Computed values

Calculations on substitutional Pt (Pt_C) in carbon (C) [Fd-3m, #227] (charge +1, spin 1/2, about C3v symmetry, nucleus: Pt with 7 C at 1.86 to 2.52 Å, part of the defect, 1.86 Å from the atom with the most spin) with DD-PBE0 on HSE06 geometries (remark: transition-metal guests' couplings missed their lab check; the orbital term is left out, and may be large) yield an anisotropic ¹⁹⁵Pt hyperfine coupling constant b (A∥ = a + 2b) of 582 MHz.